## [Ru(NH3)(OH)4(H2O)] dissolved in water, triplet state, octahedral geometry
B3LYP-D4/C-PCM with no outer waters results
d(Ru–NH3): 2.139 Å
smallest Ru–O bond length to a hydroxido ligand: 1.935 Å
longest Ru–O(hydroxo) distance: 1.971 Å
Ru–O(H2O) bond length: 2.170 Å

## [Ru(NH3)(OH)(H2O)4]⁺ in aqueous solution, singlet octahedral complex
B3LYP-D4/C-PCM with no outer waters results
d(Ru–NH3): 2.100 Å
ruthenium–hydroxide bond length: 2.075 Å
shortest Ru–O_w bond distance: 2.154 Å
greatest ruthenium–oxygen bond length to an aqua ligand: 2.219 Å

## [Ru(NH3)3(H2O)3]3+ (solvent: water), six-coordinate octahedral, total spin 1/2
B3LYP-D4/C-PCM with no outer waters results
d(Ru–NH3): 2.074 Å
shortest Ru–O_w bond distance: 2.080 Å
greatest ruthenium–oxygen bond length to an aqua ligand: 2.116 Å